According to r2SCAN on HSE06 geometries, yttrium replacing lanthanum neighboring interstitial oxygen (Y_La–O_i) in A-type lanthanum sesquioxide (charge -1, spin 1/2, about Cs symmetry, nucleus: Y with 7 O at 2.17 to 3.03 Å, part of the defect, 2.17 Å from the atom with the most spin) (remark: this charge is never the stable one) has a net unpaired spin inside the atomic Voronoi polyhedron of 0.000 electrons.

According to DD-PBE0 on HSE06 geometries, copper at an interstitial site (Cu_i) in elemental silicon (charge 0, spin 1/2, about Td symmetry, nucleus: Cu with 10 Si at 2.42 to 2.76 Å, part of the defect and with the most spin) (remark: probably depends on the cell's size) has a net unpaired spin inside the atomic Voronoi polyhedron of 0.102 electrons.